Calculated properties

Pnma SrZrO3(001) on Im-3m Ta(110) was studied in r²SCAN+rVV10 (remark: it rests on a soft mode; an idealized interface; this method failed its lab check), where its static (relaxed-ion) inverse interfacial capacitance equals -0.5 m²/F and its static EOT adder with relaxed ions equals -0.2 Å.
Within r²SCAN+rVV10, ZnTiO3(10-14) covered by BaSnO3(110) is found to have an ideal work of separation of 1.93 J/m^2, a shortest interatomic distance across the interface of 1.81 Å and an interface dipole potential step ΔV of -0.51 eV.
Within r²SCAN+rVV10 with HSE06 band edges, CoAl(110)/NaCl(001) is found to have an n-type barrier height of 2.97 eV.
Within r²SCAN+rVV10, CuZn(110) on NiSi(210) (MnP structure) is found to have an ideal work of separation of 2.81 J/m^2, a Wad (capped at 2γ_metal) of 2.81 J/m^2, a wetting angle θ of 42 deg and an interface spacing of 1.59 Å.
AgGaTe2(110) covered by CdSnAs2(110) was studied in r²SCAN+rVV10, where its work of separation W_sep equals 1.07 J/m^2, its shortest interatomic distance across the interface equals 2.42 Å and its interfacial dipole shift equals -0.04 eV.
Within r²SCAN with HSE06 band edges, TiSi2 on Si(001), with segregated La (remark: this method failed its lab check) is found to have an n-type barrier height of 0.40 eV and a p-type barrier height of 0.72 eV.
Within r²SCAN+rVV10, ML PbI2 supported on Cu3Au(111) is found to have an ideal work of separation (unrelaxed) of 0.399 J/m^2, an interface distance d of 3.006 Å, a work function Φ of the contact of 5.000 eV and a vacuum level shift on adding the 2D layer of -0.897 eV.
Within r²SCAN+rVV10, CoSi2(111) covered by Ir(100) is found to have an ideal work of separation of 4.89 J/m^2, a shortest interatomic distance across the interface of 2.27 Å and an interfacial contact potential of 0.49 eV.